DFT results

Within PBE+D3(BJ), TiPtSSe3 in P3m1, #156 is found to have an energy of formation of -0.78 eV/atom.
Fe3Nb4O12F2 in R-3m, #166 was studied in PBE+U, where its energy of formation equals -2.55 eV/atom.